interstitial copper near the interface of SiO2 with Si0.75Ge0.25(001) pseudomorphically strained to Si, 2.3 Å into the Si0.75Ge0.25 from interface 2, bonded to 1 Ge + 5 Si at charge +1 by HSE06 hybrid DFT (remark: one site in one model; shallow levels aren't counted) => charge state with the lowest formation energy at every Fermi level in the Si0.75Ge0.25 gap 1 e